[r2SCAN meta-GGA] Al47MnSc16 (I4/mmm, #139): largest atom-resolved magnetic moment = 3.82 μB, magnetisation μ_0M = 0.04 T, absolute value of the spin polarization at E_F = 9 %, FM stabilisation energy against the most favourable competing order = 12 meV per magnetic atom
[r2SCAN+rVV10] TcRb2Br4Cl2 (I4/mmm, #139): largest atom-resolved magnetic moment = 2.08 μB, magnetisation μ_0M = 0.00 T, FM stabilisation energy against the most favourable competing order = -12 meV per magnetic atom
[r2SCAN meta-GGA] Ba8CoNb7O28 (Cm) (remark: the magnetic order is undecided): largest atom-resolved magnetic moment = 2.25 μB, magnetisation μ_0M = 0.05 T, FM stabilisation energy against the most favourable competing order = 0.0 meV per magnetic atom
[r2SCAN meta-GGA] NiF3 (R-3, #148): largest atom-resolved magnetic moment = 1.57 μB, magnetisation μ_0M = 0.27 T, FM stabilisation energy against the most favourable competing order = 12.2 meV per magnetic atom
[r2SCAN+rVV10] Al15WSb12As4 (R3m, #160): largest atom-resolved magnetic moment = 1.54 μB, magnetisation μ_0M = 0.00 T, FM stabilisation energy against the most favourable competing order = -3 meV per magnetic atom
[r2SCAN meta-GGA] CoBaN (Pnma, #62): largest atom-resolved magnetic moment = 1.54 μB, magnetisation μ_0M = 0.00 T
[r2SCAN+rVV10] V3Ga2O8 (R-3m, #166) (remark: the magnetic order is undecided): largest atom-resolved magnetic moment = 1.29 μB, magnetisation μ_0M = 0.00 T, FM stabilisation energy against the most favourable competing order = -67 meV per magnetic atom
[r2SCANh] IrNiO4 (Cmmm, #65) (remark: the magnetic order is undecided): largest atom-resolved magnetic moment = 1.63 μB, magnetisation μ_0M = 0.00 T
[r2SCAN+U+rVV10] Mn2CoO4 (I4_1/amd, #141) (remark: the magnetic order is undecided): largest atom-resolved magnetic moment = 3.32 μB, magnetisation μ_0M = 0.00 T, FM stabilisation energy against the most favourable competing order = -59 meV per magnetic atom; vs lab value: Mn2CoO4 (spinel): saturation moment per atom = 0.014 μB (4 K)
[r2SCAN meta-GGA] Al2Sc6O (Fm-3m, #225) (remark: the magnetic order is undecided): largest atom-resolved magnetic moment = 0.14 μB, magnetisation μ_0M = 0.00 T, absolute value of the spin polarization at E_F = 0.00 %, FM stabilisation energy against the most favourable competing order = -1 meV per magnetic atom
[r2SCAN meta-GGA] Co8Pr3LaSb8 (P4/mmm, #123) (remark: 4f moments left out; the magnetic order is undecided): largest atom-resolved magnetic moment = 1.09 μB, magnetisation μ_0M = 0.00 T, absolute value of the spin polarization at E_F = 0.00 %, FM stabilisation energy against the most favourable competing order = -5 meV per magnetic atom
[r2SCAN meta-GGA] Ga9Mn3Si (P6_3/mmc, #194): largest atom-resolved magnetic moment = 2.75 μB, magnetisation μ_0M = 0.00 T, absolute value of the spin polarization at E_F = 0.00 %, FM stabilisation energy against the most favourable competing order = -72 meV per magnetic atom
[r2SCAN meta-GGA] Bi5SnLa8 (I-4, #82): largest atom-resolved magnetic moment = 0.27 μB, magnetisation μ_0M = 0.11 T, absolute value of the spin polarization at E_F = 53 %, FM stabilisation energy against the most favourable competing order = 13 meV per magnetic atom
[r2SCAN+U+rVV10] Mn2Sb3O6Cl (P2/c): largest atom-resolved magnetic moment = 4.10 μB, magnetisation μ_0M = 0.00 T, FM stabilisation energy against the most favourable competing order = -19 meV per magnetic atom
[r2SCAN meta-GGA] Ta8FeLi7O24 (P1, #1): largest atom-resolved magnetic moment = 3.05 μB, magnetisation μ_0M = 0.00 T, FM stabilisation energy against the most favourable competing order = -4 meV per magnetic atom
[r2SCAN meta-GGA] Bi3Sr5 (P6_3/mcm, #193) (remark: the magnetic order is undecided): largest atom-resolved magnetic moment = 0.06 μB, magnetisation μ_0M = 0.04 T, absolute value of the spin polarization at E_F = 26 %